Computed values

[r2SCAN+rVV10] (101)-oriented alpha-cristobalite SiO2 with 4.9 Q3 Si-OH surface sites per nm², gain peak (mostly the twist of NH2 bonded to Hf and N) in the infrared difference spectrum (after less before, reacting groups only, field normal to the surface, 20 cm-1 line width) of the step O-HfCl3* + N2H4 → O-HfCl2(NHNH2)* + HCl (earlier: HfCl4 binds at O-H and loses Cl as HCl), cell covering 1.6 square nanometres (remark: not checked against measurements; the product may have lower forms): IR band strength gained per cell, quoted for a single line with the same peak height = 5.9 km/mol
[rev-vdW-DF2] Zr_W defect in a free-standing 2H-WSe2 monolayer (remark: such values missed their lab check): (+/0) charge transition level above the VBM = -0.23 eV, (+/0) charge transition level below the CBM = 1.83 eV, ε(+1/0) vs. vacuum = -5.54 eV, (0/−) charge transition level above the VBM = 0.52 eV, (0/−) charge transition level below the CBM = 1.08 eV, ε(0/-1) vs. vacuum = -4.80 eV